At the PBEsol level, alpha-RhBi2 (-3% isotropic strain within the (001) plane) shows a DOS within ~0.4 eV of E_F of 0.358 states/eV per atom, a strain energy of 26.09 meV/atom and a mean in-plane stress (negative in compression) of -5.813 GPa.
According to GW (G0W0 from PBE), LaScAl2O6 (Imm2) (at 4.5 GPa) has a calculated minimum vertical band gap of 6.039 eV.